DFT results

Within DFT (r2SCAN), DyNi5P2 [Immm] is found to have a shear modulus of 77 GPa and a Young's modulus of 203 GPa.
Within DFT (r2SCAN), Y2O2(O2) [C2/m] is found to have a shear modulus of 49 GPa and a Young's modulus of 132 GPa.